Crystal  Symmetry  System  Theory  Remark  Result
InGaZnO4 quenched into the amorphous state at 3 K ps⁻¹  -  O atom (bonded to 1 In, 2 Ga and 1 Zn; 2.83 Å from the defect) at an O vacancy (charge +2; the missing O was bonded to 1 In, 1 Ga and 2 Zn; nearest metals Zn at 2.2 Å, In at 2.5 Å, Ga at 2.7 Å, Zn at 3.0 Å and In at 3.5 Å)  r2SCAN  not checked against measurements; a learned potential made the glass; includes a lasting rearrangement of the glass; without the cell's charged background, about 0.2 eV higher per unit of positive charge; with the core hole its sign may differ  initial-state O 1s core-level binding energy shift relative to the O average in the defect-free film 0.58 eV; O 1s binding energy shift in the initial-state approximation, relative to the same atom without the defect 0.24 eV
an O vacancy with added 2 H near the interface of amorphous HfO2 on amorphous InGaZn4O7  -  6.7 Å into the amorphous InGaZn4O7 from interface 1  HISS  one site in one model; a lower structure may be missing; not checked against measurements  energy released on binding 2 free H atoms at constant charge +2 4.42 eV; −ΔE for the capture of 2 free H atoms, E_F at the CBM of a-InGaZn4O7 4.42 eV
clean ruthenium (0001) surface  -  reaction Ru(EtCp)2 → C14H17Ru* + H* (by C-H scission; Ru(EtCp)2 = bis(ethylcyclopentadienyl)ruthenium) at a full inhibitor layer of pentanenitrile (bound by BuCN → C5H8N* + ½ H2; 2.5 per nm²), less one molecule per cell,, at a gas pressure of 10 Pa, in a 1.57 nm² simulation cell  transition-state theory on rev-vdW-DF2//r²SCAN+rVV10  not checked against measurements; assumes that the H is carried off; with estimated vibrations  log10(r_net / s⁻¹) per site at 150 °C, competing reactions neglected 0.0; log10(r_net / s⁻¹) per site at 250 °C, competing reactions neglected -0.3; log10(r_net / s⁻¹) per site at 350 °C, competing reactions neglected -0.5
selenium adatom on a free-standing trigonal-prismatic (2H) WS2 monolayer  -  -  HSE06  such values missed their lab check  transition level ε(0/1-) measured from the VBM 2.70 eV; transition level ε(0/1-) measured down from the CBM -0.34 eV; defect level ε(0/-1) with respect to the vacuum level -3.41 eV
gas-phase proton-transfer reaction ScCl3 + HI → ScCl2I + HCl  -  -  collision-limit rate theory on CCSD(T)//ωB97X-D3(BJ)  the same calculation in ωB97M-V missed its lab check on rates; no saddle was found, and the real rate may be far lower  log10 of an upper limit on the rate constant (cm³ molecule⁻¹ s⁻¹) at 100 °C in the high-pressure limit -10.5; log10 of an upper limit on the rate constant (cm³ molecule⁻¹ s⁻¹) at 200 °C in the high-pressure limit -10.2; log10 of an upper limit on the rate constant (cm³ molecule⁻¹ s⁻¹) at 300 °C in the high-pressure limit -10.0; log10 of an upper limit on the rate constant (cm³ molecule⁻¹ s⁻¹) at 400 °C in the high-pressure limit -9.9
cubic N1 Ti1  Fm-3m, no. 225  [111] compression with full transverse and shear relaxation  RPBE  not checked against measurements  first-peak true compressive stress of the perfect crystal 66.1 GPa; compressive engineering strain at peak stress 19.3 %
cubic diamond (C)  -  substitutional copper (CuC), overall spin moment 2 μB when the defect charge is +1, 3 μB when it is 0  DD-r²SCAN  the spin is unsure; such values missed their lab check  E_rel (q = +1, from the q = 0 geometry) 0.17 eV; Huang–Rhys factor in charge state +1, starting from the geometry of charge state 0 3.8; ħω_eff, charge state q = +1, along the +1/0 configuration coordinate 45 meV; E_rel (q = 0, from the q = +1 geometry) 0.17 eV; Huang–Rhys factor in charge state 0, starting from the geometry of charge state +1 3.8; ħω_eff, charge state q = 0, along the +1/0 configuration coordinate 46 meV
low quartz (SiO2)  -  beryllium replacing silicon (BeSi), charge -1, spin 1/2, about C1 symmetry, nucleus: Si with 4 O at 1.61 to 1.62 Å, 1.61 Å from the atom with the most spin  PBEsol on HSE06 geometries  the isotropic part lacks core polarization  Fermi-contact hyperfine coupling a for silicon-29 17.2 MHz; ²⁹Si anisotropic hyperfine parameter b (with A∥ = a + 2b) 1.09 MHz
amorphous phase of In-Ga-Zn-O with 10:1:1 cation stoichiometry  -  O atom (bonded to 3 In at 2.10 to 2.12 Å), defect-free, melt-quenched sample 4  HSE06 on r²SCAN geometries  such values missed their lab check; a learned potential made the glass  ¹⁷O quadrupole coupling constant (C_Q) 5.18 MHz
a-Al2O3 (7.2 OH/nm²)  -  reaction O-H* + Hf(OtBu)4 → O-Hf(OtBu)3* + tBuOH (Hf(OtBu)4 = tetrakis(tert-butoxo)hafnium), lateral cell area: 2.22 nm²  r²SCAN+rVV10  not checked against measurements; one patch of a glass that a learned potential made; other bonds change too; the slab has a lower form  reaction energy with the products still adsorbed, referenced to the separated reactants -2.32 eV; reaction energy from the separated reactants to the separated products -1.55 eV; E_des of the gaseous product 0.77 eV
complexation equilibrium [Cu(C3H4N2)(H2O)4]²⁺ + C3H4N2 ⇄ [Cu(C3H4N2)2(H2O)4]²⁺ in water  -  ligand, in any protonation state: imidazole  PBE0-D3(BJ)/SMD//B3LYP-D4 with no outer waters  the same calculation in ωB97M-V/SMD missed its lab check; the method's mean absolute error on like measurements is 8.8 log units  binding constant expressed as log10 K at 25 °C 5.5
4H-SiC  P63mc  C on Si's site next to Mg on Si's site, 4H polytype, charge 0, C1 but nearly Cs symmetry, local vibrational mode: the highest of 4, mainly a stretch of C-C  PBEsol at r²SCAN's lattice  the ground state's spin is unsure  ν_harm 1219 cm^-1
zinc blende AlN  -  at its own relaxed lattice constants  HSE06 on r²SCAN+rVV10 geometries  this method missed its lab check  calculated band gap 4.54 eV
monoclinic HfO2  P21/c  Nb on Hf's site next to a vacancy of O, on the O site with 3 Hf neighbours at a mean 2.08 Å, net spin 0 μB at charge +3 and 1 μB at charge +2  HISS  the pair isn't bound at some charges  generalized coordinate change ΔQ, charge states +3/+2 2.08 amu^½ Å; peak atomic displacement for the +3/+2 charge-state pair 0.19 angstrom
FeSi-type RuSi  P213  Sb on Si's site, with the pure elements as reservoirs  rev-vdW-DF2 with HSE06 band edges  an unsure finite-size correction; not checked against measurements  energy of defect formation with the Fermi level at the gap centre 2.41 eV; equilibrium charge state for a mid-gap Fermi level 1 e
Si27C18O45H54 model of porous organosilicate glass (SiCOH) with two methyls for every three silicon atoms  -  one Cl2 molecule, one amorphous cell, at the diffusion path's bottleneck, nearest atom 2.71 Å from its center in the gas-free matrix, minimum penetrant–matrix distance Cl–H 2.78 Å  transition-state theory on r²SCAN+rVV10  not checked against measurements; the glass is a bond-switching model; for the intact gas, which may also react with the glass; what the saddle joins is unconfirmed; the barrier is only a lower bound for its path; uncertain by an order of magnitude or more; a real film may be far more permeable  log_10 of the 200 °C dilute-gas permeability through that cell, expressed in mol s⁻¹ m⁻¹ Pa⁻¹ -12.1; log_10 of the 400 °C dilute-gas permeability through that cell, expressed in mol s⁻¹ m⁻¹ Pa⁻¹ -12.8